First-principles data

- orthorhombic ordered Mg0.5Zn0.5Mn2Se3 (Amm2, orthorhombic): GGA-PBEsol (remark: doubtful: the cell and its end members may not have kept one structure) energy relative to the composition-weighted average of MgMn5Se6 and MgZn5Se6 in their P-62m forms -2.925 meV per atom